With PBEsol ΔSCF on HSE06 geometries, we obtain for an O atom (bonded to 1 W at 1.88 Å, 1 Ga at 1.94 Å and 1 Zn at 1.96 Å; bonded to the added W; 1.8 Å into the amorphous InGa3Zn2O8 from the interface) at W on Ga's site with added H (charge +4; 2.8 Å into the amorphous InGa3Zn2O8 from the interface) in a stack of amorphous Al2O3 on amorphous InGa3Zn2O8 (remark: atoms' shifts narrowly missed their lab check; one small model of the interface; includes a wider rearrangement of the stack; a lower structure may be missing) a core-level O 1s binding-energy shift (relative to the mean line inside the amorphous InGa3Zn2O8 without the defect) of 2.00 eV, an initial-state part of the O 1s shift (relative to the mean line inside the amorphous InGa3Zn2O8 without the defect) of 2.00 eV and a final-state (screening) part of the O 1s shift (relative to the mean line inside the amorphous InGa3Zn2O8 without the defect) of 0.00 eV. Calculations on an O atom (bonded to 1 In and 3 Zn at 1.90 to 2.17 Å) in a-InGaZnO4 (cooling rate 3 K/ps) (defect-free, quenched sample 4) with r²SCAN with semicore states (remark: such values missed their lab check; a learned potential made the glass) yield a quadrupole coupling C_Q of ¹⁷O of -1.03 MHz. With ωB97X-D3(BJ), we obtain for gaseous MoCl4(PMe3)2⁻ (quartet, anion of: tetrachlorobis(trimethylphosphine)molybdenum) a shortest Mo-Cl distance (center to ligand) of 2.424 Å, a longest Mo-Cl distance (center to ligand) of 2.437 Å, a Mo-P distance (center to ligand) of 2.497 Å, a smallest Cl-Mo-Cl angle of 90 degrees, a largest Cl-Mo-Cl angle of 178 degrees and a smallest Cl-Mo-P angle of 85 degrees. Calculations on Li_i in corundum (Al2O3) (charge +1, no free-carrier scattering, 1e20 defects/cm³, averaged over directions) with r²SCAN + T-matrix and Boltzmann transport (remark: this method missed its lab check on dopants that give free carriers; the defect's scattering is probably a little low) yield a lattice thermal conductivity at 300 K (with only the defect's force-constant change, as if it had no mass) of 36.6 W/(m K).